crystal & system & functional & remark & result \\
\hline
OH-terminated amorphous SiO₂ (4.1 OH nm⁻²) & band of the antisymmetric deformation of CH3 bonded to Si (6 modes per cell) at the reacting site after the step O-H* + SiMe3(OEt) → O-SiMe3* + EtOH, 1.5 nm² cell & GGA-PBEsol & not checked against measurements; one small patch, and a learned potential made the glass; the product may have lower forms; rough, from few k-points & IR intensity per cell summed over both in-plane directions 17 km/mol \\
otherwise H-terminated Si(001)-2×1 & band of the rock of SiH3 bonded to Ge (2 modes per cell) at the reacting site after the step Si2H6(g) → SiH3* + SiH3* (at neighbouring atoms of two dimers in one row (bare Si and bare Ge)), 2.4 nm² cell & r2SCAN+rVV10 & not checked against measurements; this method's intensities are noisy on Si and Ge, and weak ones by twofold or more; the product may have lower forms & IR intensity per cell with the field normal to the surface 0.2 km/mol \\